Ba3Mg2Au4In2 [P-3m1] by r²SCAN → energy of formation -0.60 eV per atom
Sc4GeBr6 [Pbam] by r²SCAN+rVV10 → states at the Fermi level per eV per atom of its element (Sc 3d) 0.99, states at the Fermi level per eV per atom of its element (Ge 4s) 0.001, states at the Fermi level per eV per atom of its element (Ge 4p) 0.035, states at the Fermi level per eV per atom of its element (Br 4p) 0.040
Rh3Se2 [C2/c] by r²SCAN → reflectance (450 nm) 59 %, reflectance (550 nm) 58 %, reflectance (633 nm) 57 %, reflectance (650 nm) 57 %
HfCrSi [Pnma] by r²SCAN + spin-orbit coupling → magnetic anisotropy constant 0.16 MJ/m³, magnetic anisotropy energy 0.048 meV per magnetic atom
NaZn2InTe4 [I-42m] by r²SCAN+rVV10 shifted to the HSE06 gap → refractive index at 589 nm (across c) 3.03, refractive index at 589 nm (along c) 3.10
CePt2 [Fd-3m] by r²SCAN → mean Bader charge (Ce) 1.50 e, mean Bader charge (Pt) -0.75 e
ZnMnO3 [Pnma] by r²SCAN+U → mean Bader basin volume (Zn) 10.5 Å³, mean Bader basin volume (Mn) 6.8 Å³, mean Bader basin volume (O) 12.8 Å³
Sc2Fe3Ir [P63/mmc] by r²SCAN (remark: metallic, and in good metals electrons carry most of the heat) → bulk over shear modulus 1.73, longitudinal sound speed 5.26 km/s, transverse sound speed 3.00 km/s, mean sound speed 3.34 km/s, Debye temperature 401 K, minimum lattice thermal conductivity 1.0 W/(m K)
C12H20F2GeN2O2 [C2/c] by r²SCAN+rVV10 → mean Bader basin volume (N) 11.5 Å³, mean Bader basin volume (H) 6.3 Å³, mean Bader basin volume (Ge) 7.7 Å³, mean Bader basin volume (C) 7.9 Å³, mean Bader basin volume (O) 16.2 Å³, mean Bader basin volume (F) 16.5 Å³
Sr2InIrO6 [Fm-3m] by r²SCAN → site moments (Ir) 0.84 μB, site moments (O) 0.12 μB
BaAm(PO4)2 [C2/c] by r²SCAN shifted to the HSE06 gap → refractive index at 589 nm (nearly perpendicular to the bc plane) 2.02, refractive index at 589 nm (along b) 2.33, refractive index at 589 nm (at 6° from c) 2.42
HgWO3F2 [P2_1/m] by r²SCAN → electrons per atom (filled shells, F 2p) 5.6, band centre from the valence band top (filled shells, F 2p) -3.00 eV
CaLa3 [R-3m] by r²SCAN → resistivity times mean free path along worst axis 24.1 ×10⁻¹⁶ Ω m²
La2Au5Al5 [Pmmm] by r²SCAN → absorption of a small sphere in water (400 to 700 nm) 18 μm²/μm³, absorption of a small sphere in water (700 to 1350 nm) 5.2 μm²/μm³
C11H12ClNO3 [P-1] by r²SCAN+rVV10 → volume 9.4 Å³ per atom
CoO2 [Pnma] by r²SCAN+U shifted to the HSE06 gap → refractive index at 589 nm (along a) 4.10, refractive index at 589 nm (along b) 3.78, refractive index at 589 nm (along c) 4.13
MgHf2TiN4 [Imma] by r²SCAN → mean Bader basin volume (Mg) 4.6 Å³, mean Bader basin volume (Hf) 10.5 Å³, mean Bader basin volume (Ti) 8.4 Å³, mean Bader basin volume (N) 13.1 Å³
Ta2VPtN [P4/mmm] by r²SCAN → plasma frequency 3.83 eV, rms Fermi velocity 3.90 ×10⁵ m/s, resistivity times mean free path 14.7 ×10⁻¹⁶ Ω m², lowest plasma frequency 3.41 eV, highest plasma frequency 4.03 eV, resistivity times mean free path along best axis 13.1 ×10⁻¹⁶ Ω m²
TiIr [Pm-3m] by r²SCAN → site moments (Ti) 0.22 μB, site moments (Ir) 0.46 μB
RbLiU2Se5 [I4/mcm] by r²SCAN+rVV10 → energy above hull 1 meV/atom, cohesive energy 4.66 eV/atom, density 6.89 g/cm³
AuTiF6 [P-1] by r²SCAN+U+rVV10 shifted to the HSE06 gap → refractive index at 589 nm (at 54° from b) 1.69, refractive index at 589 nm (at 25° from c) 1.84, refractive index at 589 nm (at 28° from a) 1.86
(NH4)3P3O6N3H3·H2O [P21] by r²SCAN+rVV10 → hole mass (along b) 7.0 m_e, hole mass (along c) 12 m_e
Cs2Rb2BeSb2 [R-3m] by r²SCAN+rVV10 → calculated least direct gap 1.64 eV, calculated band gap with spin-orbit coupling 1.49 eV
AgCdGaTe3 [Cm] by r²SCAN+rVV10 shifted to the HSE06 gap → refractive index at 589 nm (along b) 3.10, refractive index at 589 nm (at 31° from a) 3.20, refractive index at 589 nm (at 56° from c) 3.25